According to r²SCAN, rhombohedral Ca3Ni8Pt in R-3m, #166 has an elastic constant C11 of 191 GPa, an elastic constant C12 of 89.2 GPa, an elastic constant C13 of 81.4 GPa, an elastic constant C33 of 219 GPa, an elastic constant C44 of 58.1 GPa and an elastic constant C14 of 12.6 GPa.
At the r²SCAN level, monoclinic Ag5Ba2S6Y in C2/m, #12 shows an elastic constant C11 of 81.6 GPa, an elastic constant C12 of 40.7 GPa, an elastic constant C13 of 43.4 GPa, an elastic constant C22 of 97.3 GPa, an elastic constant C23 of 39.3 GPa and an elastic constant C33 of 107 GPa.